First-principles data

According to PBEsol (partly with r²SCAN force constants) + T-matrix and Boltzmann transport, Sn on Si's site in 4H-SiC (space group P63mc) (4H polytype, hexagonal (h) Si site, neutral, 1e20 defects/cm³, averaged over directions) (remark: the same calculation in r2SCAN missed its lab check; from a small supercell, whose images affect the defect strongly) has a κL reduction at 300 K of 63 % and an increase in inverse thermal conductivity at 300 K of 4.0 m K/kW.